When interstitial hydrogen in amorphous indium tin zinc oxide (In:Sn:Zn = 3:1:2) (18 sites able to capture electrons sampled, EF − E_CBM = 0) is calculated with HISS (remark: a learned potential made the glass; not checked against measurements), the share of sites most stable in charge state +1 is 100 %.

We ran r²SCAN on H_i in a-In-W-O (In:W = 5:1) (18 sites able to capture electrons sampled, EF − E_CBM = 0) (remark: a learned potential made the glass; not checked against measurements; single trapped electrons weren't searched, and may be lower in hybrids) and found that its share of sites most stable in charge state +1 is 100 %.

We ran r²SCAN on H_i in a-In-Nb-O (In:Nb = 5:1) (12 sites able to capture electrons sampled, EF − E_CBM = 0) (remark: a learned potential made the glass; not checked against measurements; single trapped electrons weren't searched, and may be lower in hybrids) and found that its share of sites most stable in charge state +1 is 100 %.

We ran HSE06 (relaxed in HSE06) on an O vacancy holding one H in amorphous In-Ti oxide (In:Ti = 5:1) (10 sampled sites that can trap electrons, Fermi level at the conduction band minimum) (remark: a learned potential made the glass; not checked against measurements; single trapped electrons weren't searched, and may be lower in hybrids) and found that its share of sites most stable in charge state +1 is 100 %.

We ran HISS on an H-occupied O vacancy in amorphous Ga-Zn oxide with Ga:Zn = 5:1 (24 sites able to capture electrons sampled, EF − E_CBM = 0) (remark: a learned potential made the glass; not checked against measurements) and found that its share of sites most stable in charge state +1 is 21 %.

We ran DD-PBE0 on an H-occupied O vacancy in amorphous In-Sc oxide with In:Sc = 5:1 (5 sites able to capture electrons sampled, EF − E_CBM = 0) (remark: a learned potential made the glass; not checked against measurements) and found that its share of sites most stable in charge state +1 is 80 % and its share of sites most stable in charge state -1 is 20 %.